compound	space group	system	method	computed smallest direct gap [eV]
ordered Sc0.5Al0.5N	P3m1	5 GPa	GW (G₀W₀@PBE)	4.585